First-principles data

orthorhombic WP2
functional: rev-vdW-DF2
energy difference E(C2/m) − E(this phase): 0.017 eV per atom

hexagonal ZrCl3 in P6_3/mcm
functional: rev-vdW-DF2
remark: has imaginary modes; open d shells are described poorly without a U
energy difference E(C2/m) − E(this phase): 0.045 eV per atom